{"formula": "corundum (aluminum oxide)", "case": "C atom occupying an Al lattice site next to a N atom occupying an O lattice site, charge -1, spin 1/2, about C1 symmetry, nucleus: Al with 6 O at 1.75 to 2.12 Å, 3.15 Å from the atom with the most spin", "xc": "PBEsol on HSE06 geometries", "remark": "this charge is never the stable one; the isotropic part lacks core polarization", "isotropic component of the aluminum-27 hyperfine interaction [MHz]": 24.7, "²⁷Al dipolar hyperfine coupling b (A∥ = a_iso + 2b) [MHz]": 1.54}